{"compound": "Ca2AlF8", "system": "(100)-cut slab, with a thickness of about 13 Å, orientation given in the ordered crystal's own axes", "method": "DFT (PBEsol)", "length of lattice vector a [Å]": 4.493, "lattice parameter b [Å]": 7.045, "mean NN distance [Å]": 1.958, "thickness between the outermost atoms [Å]": 11.10}